First-principles data

* SiOC(CH3)(CHC(CH3)(O)) adsorbed on Ru(10-15): rev-vdW-DF2 d_min(C–Ru), adsorbate C to surface Ru 2.19 Å, d_min(O–Ru), adsorbate O to surface Ru 1.97 Å, d_min(Si–Ru), adsorbate Si to surface Ru 2.41 Å, longest intra-adsorbate C-C bond length 1.51 Å, largest C-O bond length inside the adsorbate 1.49 Å, r(O–Si) within the adsorbate 1.74 Å